Zr-In-Sn compound ZrInSn in #63 | r2SCAN | calculated band gap: 0.0 eV
K$_{2}$ZnGeO$_{4}$ in #82 | HSE06 | calculated band gap: 4.7 eV